Computed values

ilmenite-type zinc metagermanate | WC (remark: doubtful: it includes the strain energy of another functional's geometry) | formation energy: -1.62 eV per atom